Simulation summary

Li$_6$AsS$_5$At [P1, No. 1]
functional: DFT-HSE06
theoretical band gap: 2.28 eV